We ran RPBE on diffusion of Ni along the Σ9 (221)[1-10] symmetric tilt grain boundary of fcc Cu (remark: the same calculation in r2SCAN missed its lab check) and found that its Q = E_f + Em along [1-10] (E_f = 0 if no defect must form) is 0.99 eV, its Q = E_f + Em along [11-4] (E_f = 0 if no defect must form) is 0.99 eV, its activation energy in the easiest direction minus the bulk value is -0.98 eV and its minimum Qgb plus segregation energy, relative to lattice diffusion is -0.99 eV. We ran RPBE on diffusion of H along the Σ11 (113)[1-10] symmetric tilt GB in fcc Rh (remark: the same calculation in r2SCAN missed its lab check) and found that its Q = E_f + Em along [1-10] (E_f = 0 if no defect must form) is 0.27 eV, its Q = E_f + Em along [33-2] (E_f = 0 if no defect must form) is 0.39 eV, its activation energy in the easiest direction minus the bulk value is -0.10 eV and its minimum Qgb plus segregation energy, relative to lattice diffusion is -0.24 eV. When bulk diffusion of nitrogen in bcc molybdenum is calculated with DFT (PBEsol) (remark: the same calculation in r2SCAN missed its lab check), the Qd, including any defect formation is 0.79 eV. We ran DFT (r2SCAN) on volume self-diffusion in aluminum (remark: this method missed its lab check) and found that its Qd, including any defect formation is 1.52 eV. We ran DFT (PBEsol) on bulk diffusion of fluorine in bcc tungsten (remark: the same calculation in r2SCAN missed its lab check) and found that its Qd, including any defect formation is 1.04 eV. We ran DFT (PBEsol) on GB diffusion of Pd in the Σ5 (310)[001] symmetric tilt GB of fcc Au (remark: the same calculation in r2SCAN missed its lab check) and found that its Q = E_f + Em along [001] (E_f = 0 if no defect must form) is 1.16 eV and its Q = E_f + Em along [1-30] (E_f = 0 if no defect must form) is 1.27 eV.